Simulation summary

Be₄B₆O₁₂S (No. 161) | DFT-r2SCAN | electronic part of the relative permittivity at the r²SCAN level: 3.26
In₂TeSe₄ (No. 87) | DFT-r2SCAN | electronic part of the relative permittivity at the r²SCAN level: 9.05
PbAlAsO6 (P312) | DFT-r2SCAN | electronic part of the relative permittivity at the r²SCAN level: 5.17
AlN (No. 55) | DFT-r2SCAN | electronic part of the relative permittivity at the r²SCAN level: 4.19; vs observed: AlN (P63mc): electronic permittivity 4.6
Mg2Sb3(BF4)4F9 (P3) | DFT-r2SCAN | electronic part of the relative permittivity at the r²SCAN level: 2.22
Ga₈Te₇Se₅ (No. 6) | DFT-r2SCAN | electronic part of the relative permittivity at the r²SCAN level: 6.80
gamma-In₂Se₃ | DFT-r2SCAN | electronic part of the relative permittivity at the r²SCAN level: 6.81; vs observed: In2Se3 (phase not stated): electronic permittivity 9.53
Be₂NiO₃ (No. 131) | DFT-r2SCAN | electronic part of the relative permittivity at the r²SCAN level: 4.52
RaPbF₆ (No. 67) | DFT-r2SCAN | electronic part of the relative permittivity at the r²SCAN level: 2.68
Li₂Mg₁₂ScAlO₁₆ (No. 123) | DFT-r2SCAN | electronic part of the relative permittivity at the r²SCAN level: 3.09
Tl2Zn3S4 (Ibam) | DFT-r2SCAN | electronic part of the relative permittivity at the r²SCAN level: 6.78
MgTiSb₂O₈ (No. 71) | DFT-r2SCAN | electronic part of the relative permittivity at the r²SCAN level: 4.43
CaMg₂P₂ (No. 164) | DFT-r2SCAN | electronic part of the relative permittivity at the r²SCAN level: 7.00
LuCuO₂ (No. 166) | DFT-r2SCAN | electronic part of the relative permittivity at the r²SCAN level: 4.80
NH₄In₄IBr₄ (No. 11) | DFT-r2SCAN | electronic part of the relative permittivity at the r²SCAN level: 6.09
MgNiF6 (R-3) | DFT-r2SCAN | electronic part of the relative permittivity at the r²SCAN level: 2.98